cubic indium sesquioxide, Sn–Zn defect pair (Sn_In–Zn_In), charge +1, spin 1/2, on the In site with 6 O at a mean 2.19 Å and the In site with 6 O at a mean 2.19 Å, about C1 symmetry, nucleus: In with 6 O at 2.12 to 2.29 Å, 4.79 Å from the atom with the most spin by PBEsol on HSE06 geometries (remark: a lower, rearranged state exists) -> NQCC of ¹¹⁵In -106 MHz, atomic spin population (Voronoi partitioning) 0.002 electrons